Simulation summary

Calculations on the O_Ru defect 3.0 Å below the Ru(10-10) surface (O displaced from the lattice site after relaxation) with BEEF-vdW on rescaled rev-vdW-DF2 geometries (remark: the same calculation in rev-vdW-DF2 missed its lab check on pure metals) yield a substitution energy (O taken from gaseous H2O minus H2, Ru returned to solid Ru) of 3.76 eV and a segregation energy (from the like site 4.6 Å deep, negative if this site is favored) of -0.04 eV.
With BEEF-vdW on rescaled rev-vdW-DF2 geometries, we obtain for P in place of one Si atom 5.1 Å below the Si-terminated PtSi(011) surface (axes b < a < c) (remark: the same calculation in rev-vdW-DF2 missed its lab check on pure metals) a substitution energy (P taken from gaseous PH3 minus 3/2 H2, Si returned to solid Si) of 0.77 eV.
Calculations on substitutional W at the Al site 2.2 Å below the Al/Rh-terminated RhAl(110) surface with RPBE on rescaled rev-vdW-DF2 geometries (remark: the same calculation in rev-vdW-DF2 missed its lab check on pure metals) yield a substitution energy (W taken from solid W, Al returned to solid Al) of 2.62 eV and a segregation energy (from the like site 4.3 Å deep, negative if this site is favored) of -0.63 eV.
With rev-vdW-DF2, we obtain for B in place of one Zr atom 1.1 Å below the Si-terminated ZrSi2(021) surface (axes c < a < b, B relaxes off the site) (remark: this method missed its lab check on pure metals; metastable, as a structure with a displaced host atom lies over 1 eV lower) a substitution energy (B taken from gaseous BH3 minus 3/2 H2, Zr returned to solid Zr) of 3.43 eV.